First-principles data

Ti15Ga2Sn3 [Cm] by GGA-PBE -> net spin moment 0.00 μB/atom
NbReO4Cl4 [Amm2] by r2SCAN+rVV10 -> volumetric mass density 3.87 g cm⁻³, energy above the convex hull of competing phases -7 meV/atom, E_coh 4.87 eV/atom